Cu3ZnO4 in Pmmm / LDA / mean atomic volume: 9.1 Å³/atom
(010)-oriented Sn2Ge3Se2Te3 surface in #8, 8.3 Å film / PBEsol / electron affinity χ: 4.04 eV
BiSbSTe2 in R3m, sheet, 3 layers / PBE+D3(BJ) / mean NN distance: 2.932 Å / geometric thickness (center to center of the outermost atoms): 26.53 Å / average spacing between neighboring layers: 9.671 Å
(11-20)-oriented TaNbN surface in #156, 6.2 Å film / r2SCAN / DOS near E_F (about ±0.2 eV): 0.688 states/eV per atom